lanthanum antimonide La2Sb [I4/mmm], (100) surface plane, 4.7 Å thick | revPBE | density of states within about 0.2 eV of the Fermi level 1.766 states/eV per atom
RuPt [P-6m2], (11-20) surface, 9.6 Å film | DFT (r2SCAN) (remark: doubtful) | density of states within about 0.2 eV of the Fermi level 1.426 states/eV per atom
Ni2MnFe [P4/mmm], (110) surface, 7.4 Å film | WC | density of states within about 0.2 eV of the Fermi level 0.909 states/eV per atom | spin polarisation near the Fermi level -45.80 % | largest spin moment on one atom 3.851 μB
intermetallic W2Mo5, (001)-oriented film, approximately 10 Å thick, {411} in cubic notation | DFT (r2SCAN) | density of states within about 0.2 eV of the Fermi level 0.821 states/eV per atom
cobalt nickel silicide Co2NiSi6 [I4/mmm] | DFT (r2SCAN) | density of states within about 0.2 eV of the Fermi level 0.227 states/eV per atom
PtNiGeSi [P21/m], (010) surface, 5.3 Å film | DFT-PBEsol | density of states within about 0.2 eV of the Fermi level 0.502 states/eV per atom
intermetallic PdRu3(111) slab [Pm-3m], 13.1 Å thick | DFT-PBE (remark: doubtful) | density of states within about 0.2 eV of the Fermi level 1.304 states/eV per atom
W2MoSi6 [Fmmm], (001) surface, 20.4 Å film | DFT-PBEsol | density of states within about 0.2 eV of the Fermi level 0.306 states/eV per atom
intermetallic AuAg(010) slab [Pmmn], 8.1 Å thick | DFT-PBE (remark: doubtful) | density of states within about 0.2 eV of the Fermi level 0.318 states/eV per atom
Ti2CN [R-3m], (10-10) surface, 5.2 Å film | DFT (r2SCAN) | density of states within about 0.2 eV of the Fermi level 0.580 states/eV per atom
zirconium nickel germanide ZrNiGe2 [Pmn2_1], (100) surface plane, 3.9 Å thick | DFT (LDA) | density of states within about 0.2 eV of the Fermi level 0.612 states/eV per atom
HfTa2Si6 [C222], (001) surface, 19.9 Å film | DFT (r2SCAN) | density of states within about 0.2 eV of the Fermi level 0.381 states/eV per atom
TiRuSi, (001) film, about 7 Å thick (on the ordered crystal's own axes), with Al for the outermost Si | DFT-PBEsol | density of states within about 0.2 eV of the Fermi level 0.813 states/eV per atom
Al, (10-10)-oriented film, ca. 7 Å thick, outermost aluminum exchanged for ruthenium | RPBE (remark: doubtful) | density of states within about 0.2 eV of the Fermi level 0.820 states/eV per atom
MnVO4 [Cmmm], (100) surface, 9.5 Å film | DFT-PBE | density of states within about 0.2 eV of the Fermi level 0.208 states/eV per atom | spin polarisation near the Fermi level 79.34 %
Nb(110) slab, 13.9 Å thick | DFT-PBE | density of states within about 0.2 eV of the Fermi level 1.363 states/eV per atom